Crystal; Space group; System; Functional; Remark; E_form [eV]
trigonal HfSnS₂Te₂; P3m1, #156; neutral sulfur vacancy defect (next to 3 Hf), 24-atom supercell, referenced to the pure elements; MACE-MPA-0 (machine-learned potential); doubtful: it includes the strain energy of another functional's geometry; 3.71